Calculated properties

rhombohedral CdInPS (R3m, No. 160) by r2SCAN+rVV10 => lattice thermal conductivity in its best direction at 300 K by the Boltzmann equation in r2SCAN 18.17 W/(m K)
SrCaTi2O6 (Cmcm) by r2SCAN+rVV10 => shear modulus 110 GPa, Young's modulus 278 GPa
(100) monoclinic La$_{2}$O(CN$_{2}$)$_{2}$ surface (C2/c, No. 15) by r2SCAN => ionization potential 6.5 eV
monoclinic SrFe(PO$_{4}$)F$_{2}$ (P2$_{1}$/c, No. 14) by r2SCAN+U => free path beyond which half of the heat is carried at 300 K by the Boltzmann equation in r2SCAN+U 1.6 nm, share of the heat-carrying phonons' scattering that is by four-phonon collisions at 300 K by the Boltzmann equation in r2SCAN+U 20.5 %
monoclinic Mg$_{2}$Si$_{5}$N$_{8}$ (Cc, No. 9) by r2SCAN => net magnetic moment 0.0 μB per atom
brookite (titanium dioxide) by r2SCANh => calculated least direct gap 3.60 eV, density 4.16 g/cm³, energy above competing phases 6 meV/atom [experimental value: band gap 3.0 eV (brookite), density 4.11 g/cm³ (brookite, typical value for natural mineral)]
(301) tetragonal CaPd$_{8}$ surface (I4/mmm, No. 139) by r2SCAN => work function 4.4 eV
(20$\bar{2}$3) hexagonal CaIn$_{2}$ surface (P6$_{3}$/mmc, No. 194) by r2SCAN => work function 3.7 eV
cubic LiSc$_{3}$Rh$_{4}$ (Im$\bar{3}$m, No. 229) by r2SCAN => formation energy -0.8 eV per atom
Ti3Nb (Fm-3m) by r2SCAN => density 5.54 g/cm³, energy above competing phases 60 meV/atom, cohesive energy 5.06 eV/atom, states at Fermi level 1.00 per eV per atom
orthorhombic Nd$_{3}$Ni$_{2}$Sn$_{7}$ (Cmmm, No. 65) by r2SCAN => volume 24 Å³ per atom
tetragonal silver gallium sulfide by r2SCAN => electron mass in the lightest direction 0.18 mₑ, electron mass in the heaviest direction 0.20 mₑ, electrons' distance to the next band at their edge 1.56 eV, electrons' least distance to the next band, among the states near their edge 1.50 eV, distance from the electrons' edge to the other spin's 0.00 eV, hole mass in the lightest direction 0.71 mₑ